First-principles data

Calculations on a Zn atom (bonded to 3 O; to 4 O without the defect; 1.93 Å from the defect) at an O vacancy (charge 0; the missing O was bonded to 1 Ga and 2 Zn; nearest metals Zn at 1.5 Å, Ga at 1.7 Å, Zn at 1.9 Å, Zn at 3.2 Å and Zn at 3.5 Å) in amorphous InGaZnO4 (cooled at 3 K/ps) with r2SCAN (remark: not checked against measurements; a learned potential made the glass; with the core hole its sign may differ) yield a Zn 1s binding energy shift without final-state effects, relative to the Zn average in the defect-free film of 0.99 eV and an initial-state Zn 1s core-level binding energy shift relative to the same atom in the defect-free structure of 0.96 eV.